First-principles data

* hexagonal titanium(II) selenide [P6_3/mmc, hexagonal]: LDA near-Fermi-level density of states (DOS, window half-width ≈ 0.4 eV) 0.623 states/eV per atom
* rhombohedral ZnNaSH [R-3m, rhombohedral], on the lattice of NaZnSeH: TASK calculated energy gap 3.87 eV
* hexagonal WSTe [P-6m2, hexagonal]: LDA (remark: doubtful: it includes the strain energy of another functional's geometry) E_f -0.44 eV per atom
* Hg3SSe2 [Cc]: MACE-MPA-0 (machine-learned potential) Voigt–Reuss–Hill shear modulus 13.09 GPa, VRH-averaged elastic modulus E 35.56 GPa, highest Γ-point phonon frequency of the simulation cell 229.0 cm-1, Poisson's ratio (Voigt–Reuss–Hill average) 0.358, longitudinal sound speed in the polycrystalline material 2.836 km/s, S-wave velocity of the polycrystalline material 1.332 km/s
* tetragonal InRuSc2 [P4/mmm, tetragonal], at 3 GPa: r2SCAN near-Fermi-level density of states (DOS, window half-width ≈ 0.2 eV) 0.312 states/eV per atom, average Fermi velocity 6.075 10⁵ m/s
* TaTiSi [I4/mmm]: PBEsol elastic constant C33 363.3 GPa, elastic constant C44 101.3 GPa, Poisson's ratio (Voigt–Reuss–Hill average) 0.292, longitudinal sound speed in the polycrystalline material 5.742 km/s, S-wave velocity of the polycrystalline material 3.113 km/s, Debye temperature from elastic constants 416.7 K
* cubic CuSr2 [Fm-3m, cubic]: r2SCAN average Fermi velocity 3.666 10⁵ m/s, Drude plasma energy ħω_p averaged over directions 3.528 eV, (ρλ)_avg over directions 17.27 10⁻¹⁶ Ω m²
* Ti3TaN [Pm-3m]: LDA+U (remark: without LO-TO splitting) highest Γ-point phonon frequency 616 cm-1
* CaSnO3 [Cmcm], +1% uniaxial strain along [100]: HSE06 calculated minimum direct energy gap 4.218 eV
* Ca2NiIn [P4/mmm]: PBEsol atomic volume 23.0 A^3/atom
* rhombohedral ordered Cd0.75Zn0.25S [R3m, rhombohedral]: BLYP calculated energy gap 1.16 eV
* cubic WBaF6 [Fm-3m, cubic], +1% uniaxial strain along [001]: SevenNet-l3i5 (machine-learned potential) atomic volume 24.9 A^3/atom